Y-Co-Ni compound Y3Co2Ni7 in R-3m, no. 166 by r2SCAN => net spin moment 0.38 μB/atom
aluminum selenide Al2Se3 in Cc, no. 9 by r2SCAN+rVV10 => calculated bandgap 2.52 eV; vs measured: band gap = 3.1 eV (α, monoclinic)
potassium manganese iodide K2MnI4 in I-42m, no. 121 by r2SCAN+U => calculated min. direct gap 4.02 eV
MnAs2 in Pnnm by r2SCAN => net spin moment 0.00 μB/atom